Relaxed structures from a DFT study of the etch step (*O)SiF3 + H(g) → *O• + SiHF3(g) (H• breaking the last Si-O back bond, from the Si side; once the site has reacted with 2 HF) on amorphous SiO2 with 4.1 F per nm²

They can include metastable forms and reference structures, such as a clean host or a free molecule. Learned potentials proposed many of the starting structures, and made any amorphous part.

A slab (F8H9O54Si29, net moment 1 μB), relaxed in r2SCAN+rVV10 with the first 34 atoms held:
100
Lattice="12.0481 0 0 -0.1842 12.0409 0 0 0 25" pbc="T T F"
H 6.495 8.504 6
H 1.397 2.37 6.221
H 5.891 4.253 6.189
H 11.44 11.547 6.235
O 0.269 11.591 6.618
O 0.771 2.226 6.933
O 8.161 3.645 7.092
H 10.633 4.226 7.212
Si 6.606 3.958 7.436
Si 6.571 8.685 7.449
Si 0.771 0.764 7.654
O 7.192 10.182 7.744
H 2.94 4.14 7.884
Si 9.444 3.98 8.027
O 5.941 2.668 8.148
O 7.549 7.546 8.092
O 5.076 8.57 8.086
O 2.237 0.405 8.21
O 6.488 5.182 8.481
O 9.145 0.083 8.704
O 11.695 0.874 8.784
O 9.067 5.368 8.81
O 3.884 10.753 8.875
O 9.703 2.679 8.951
Si 7.654 6.183 8.968
Si 7.948 10.878 9.001
Si 3.326 0.06 9.347
Si 10.2 1.178 9.301
Si 4.285 9.267 9.312
O 8.806 9.659 9.647
O 2.968 8.441 9.835
O 6.863 11.426 10.101
O 5.329 9.28 10.562
O 2.308 11.819 10.685
Si 2.942 4.271 9.35
O 2.962 5.868 9.5
Si 5.337 2.522 9.636
O 4.481 1.151 9.662
O 4.319 3.713 9.993
O 1.716 3.574 10.178
O 7.36 6.455 10.537
O 6.6 2.683 10.635
Si 2.855 7.026 10.593
O 10.249 1.032 10.903
Si 9.278 9.532 11.198
O 1.44 6.806 11.35
O 10.827 9.885 11.394
O 4.156 7.039 11.576
Si 1.27 3.248 11.718
Si 7.157 11.54 11.709
O 11.708 3.068 11.768
O 9.001 8.053 11.766
Si 7.539 2.555 11.941
O 9.05 3.139 11.885
Si 4.984 8.409 11.921
Si 10.38 2.184 12.043
Si 7.69 7.133 11.962
Si 2.042 0.27 12.149
O 8.402 10.586 12.05
O 7.713 0.984 12.178
O 2.004 1.891 12.235
O 0.359 11.772 12.312
O 6.425 7.994 12.507
O 1.667 4.533 12.65
Si 11.625 10.419 12.694
Si 1.21 6.086 12.788
O 5.984 11.142 12.76
O 4.022 9.252 12.902
F 4.214 3.281 13.059
O 8.022 6.043 13.106
O 0.59 9.224 13.094
O 6.792 3.256 13.189
O 2.796 11.613 13.274
O 11.729 6.14 13.356
O 10.417 1.48 13.481
O 2.028 7.053 13.825
O 10.643 10.876 13.895
Si 5.452 3.615 13.952
Si 3.43 10.299 13.989
Si 1.291 8.433 14.329
F 5.4 5.12 14.362
Si 6.124 11.081 14.392
Si 10.709 0.319 14.58
Si 8.308 6.139 14.688
F 7.123 9.931 14.764
Si 11.33 6.564 14.886
O 2.372 9.478 14.917
O 4.639 10.798 14.941
O 9.748 6.778 14.992
O 6.943 0.368 15.063
F 0.077 0.634 15.207
H 6.376 1.105 15.317
F 5.35 2.737 15.259
F 8.225 4.684 15.278
O 0.097 7.911 15.307
H 2.664 4.388 15.385
F 7.238 7.018 15.413
H 8.692 0.378 15.575
O 9.643 0.339 15.762
F 11.75 5.397 15.853

A slab (F8H9O54Si29, net moment 1 μB), relaxed in r2SCAN+rVV10 with the first 34 atoms held:
100
Lattice="12.0481 0 0 -0.1842 12.0409 0 0 0 25" pbc="T T F"
H 6.495 8.504 6
H 1.397 2.37 6.221
H 5.891 4.253 6.189
H 11.44 11.547 6.235
O 0.269 11.591 6.618
O 0.771 2.226 6.933
O 8.161 3.645 7.092
H 10.633 4.226 7.212
Si 6.606 3.958 7.436
Si 6.571 8.685 7.449
Si 0.771 0.764 7.654
O 7.192 10.182 7.744
H 2.94 4.14 7.884
Si 9.444 3.98 8.027
O 5.941 2.668 8.148
O 7.549 7.546 8.092
O 5.076 8.57 8.086
O 2.237 0.405 8.21
O 6.488 5.182 8.481
O 9.145 0.083 8.704
O 11.695 0.874 8.784
O 9.067 5.368 8.81
O 3.884 10.753 8.875
O 9.703 2.679 8.951
Si 7.654 6.183 8.968
Si 7.948 10.878 9.001
Si 3.326 0.06 9.347
Si 10.2 1.178 9.301
Si 4.285 9.267 9.312
O 8.806 9.659 9.647
O 2.968 8.441 9.835
O 6.863 11.426 10.101
O 5.329 9.28 10.562
O 2.308 11.819 10.685
Si 2.931 4.275 9.352
O 2.979 5.87 9.504
Si 5.332 2.518 9.634
O 4.49 1.141 9.661
O 4.297 3.692 9.993
O 1.693 3.597 10.181
O 7.347 6.459 10.532
Si 2.862 7.028 10.597
O 6.578 2.69 10.66
O 10.238 1.043 10.904
Si 9.281 9.515 11.197
O 1.446 6.797 11.35
O 10.829 9.878 11.392
O 4.154 7.061 11.584
Si 1.26 3.256 11.723
Si 7.16 11.516 11.706
O 11.699 3.059 11.789
O 9.001 8.034 11.763
O 9.022 3.134 11.922
Si 4.984 8.424 11.93
Si 7.517 2.531 11.96
Si 7.68 7.125 11.96
Si 2.043 0.284 12.146
Si 10.363 2.182 12.059
O 8.401 10.562 12.054
O 7.723 0.96 12.17
O 2.032 1.911 12.224
O 0.35 11.8 12.291
O 6.427 7.999 12.513
O 1.66 4.531 12.666
Si 11.64 10.431 12.677
F 4.597 4.541 12.833
Si 1.217 6.091 12.794
O 5.985 11.124 12.752
O 4.033 9.27 12.917
O 7.984 6.003 13.083
O 0.628 9.252 13.068
O 6.727 3.098 13.263
O 2.783 11.621 13.271
O 11.734 6.155 13.352
O 10.392 1.466 13.492
Si 5.33 3.611 13.85
O 2.034 7.069 13.823
O 10.664 10.873 13.89
Si 3.436 10.325 13.997
F 4.433 2.361 14.156
Si 1.304 8.457 14.317
Si 6.13 11.084 14.384
Si 10.741 0.311 14.583
H 6.89 1.214 14.582
Si 8.377 6.027 14.647
F 7.059 9.897 14.823
Si 11.314 6.615 14.865
O 9.729 6.854 14.915
O 2.383 9.494 14.923
O 4.64 10.848 14.939
O 7.031 0.359 15.001
F 8.565 4.539 15.107
F 0.125 0.648 15.16
F 5.579 4.389 15.177
O 0.09 7.955 15.279
H 2.647 4.709 15.373
F 7.232 6.686 15.482
H 8.763 0.293 15.637
O 9.717 0.318 15.803
F 11.689 5.459 15.864

A slab (F8H9O54Si29, net moment 1 μB), relaxed in r2SCAN+rVV10 with the first 34 atoms held:
100
Lattice="12.0481 0 0 -0.1842 12.0409 0 0 0 25" pbc="T T F"
H 6.495 8.504 6
H 1.397 2.37 6.221
H 5.891 4.253 6.189
H 11.44 11.547 6.235
O 0.269 11.591 6.618
O 0.771 2.226 6.933
O 8.161 3.645 7.092
H 10.633 4.226 7.212
Si 6.606 3.958 7.436
Si 6.571 8.685 7.449
Si 0.771 0.764 7.654
O 7.192 10.182 7.744
H 2.94 4.14 7.884
Si 9.444 3.98 8.027
O 5.941 2.668 8.148
O 7.549 7.546 8.092
O 5.076 8.57 8.086
O 2.237 0.405 8.21
O 6.488 5.182 8.481
O 9.145 0.083 8.704
O 11.695 0.874 8.784
O 9.067 5.368 8.81
O 3.884 10.753 8.875
O 9.703 2.679 8.951
Si 7.654 6.183 8.968
Si 7.948 10.878 9.001
Si 3.326 0.06 9.347
Si 10.2 1.178 9.301
Si 4.285 9.267 9.312
O 8.806 9.659 9.647
O 2.968 8.441 9.835
O 6.863 11.426 10.101
O 5.329 9.28 10.562
O 2.308 11.819 10.685
Si 2.938 4.271 9.352
O 2.97 5.868 9.501
Si 5.335 2.519 9.635
O 4.484 1.147 9.658
O 4.306 3.7 10.008
O 1.702 3.583 10.173
O 7.35 6.481 10.524
O 6.597 2.684 10.633
Si 2.861 7.026 10.594
O 10.249 1.035 10.903
Si 9.276 9.538 11.199
O 1.448 6.798 11.356
O 10.827 9.889 11.389
O 4.159 7.043 11.577
Si 1.268 3.251 11.716
Si 7.157 11.55 11.709
O 11.707 3.073 11.778
O 8.997 8.063 11.778
Si 7.533 2.568 11.941
O 9.045 3.141 11.866
Si 4.992 8.407 11.925
Si 10.374 2.19 12.042
Si 7.696 7.126 11.958
O 8.409 10.603 12.048
Si 2.04 0.276 12.145
O 7.696 0.995 12.19
O 2.016 1.9 12.225
O 0.348 11.795 12.297
O 6.427 7.97 12.523
O 1.691 4.525 12.652
Si 11.63 10.432 12.681
Si 1.225 6.077 12.794
O 5.989 11.135 12.759
O 4.038 9.25 12.916
O 8.056 5.971 13.017
O 0.608 9.244 13.072
O 6.779 3.308 13.176
O 2.768 11.594 13.272
F 4.566 2.01 13.421
O 11.741 6.117 13.358
O 10.406 1.476 13.475
F 4.586 4.539 13.844
O 2.019 7.058 13.836
O 10.654 10.877 13.892
Si 5.405 3.219 13.973
Si 3.419 10.297 13.99
Si 1.278 8.443 14.317
Si 6.102 11.09 14.387
Si 8.576 5.668 14.498
Si 10.701 0.319 14.573
F 9.164 4.212 14.57
F 7.086 9.93 14.779
Si 11.335 6.562 14.881
O 2.365 9.473 14.922
O 4.619 10.816 14.946
O 6.908 0.403 15.032
O 9.731 6.695 14.962
H 2.195 2.77 15.1
F 0.06 0.644 15.217
O 0.056 7.941 15.273
H 8.675 0.384 15.535
F 5.664 2.935 15.497
F 7.364 5.734 15.491
H 6.36 0.964 15.59
O 9.619 0.325 15.744
F 11.799 5.436 15.877
